According to PBEsol+DMFT at 1200 K with a fixed double counting, paramagnetic, monoclinic Fe5CoB2 [C2/m, #12] (double counting: fixed, kelvin: 1200) has a DMFT spectral gap in the paramagnetic state of 0.0 eV, a maximum persistent local moment μ_loc (one Cartesian component, paramagnetic DMFT) of 2.0 μB and a largest equal-time local moment along one axis in DMFT of 2.46 μB. According to PBEsol+DMFT at 600 K, paramagnetic, hexagonal RbFeF4 (rubidium tetrafluoroferrate(III)) [P-62m, #189] (double counting: following, kelvin: 600) has a DMFT spectral gap in the paramagnetic state of 5.4 eV, a maximum persistent local moment μ_loc (one Cartesian component, paramagnetic DMFT) of 4.8 μB and a largest equal-time local moment along one axis in DMFT of 4.82 μB.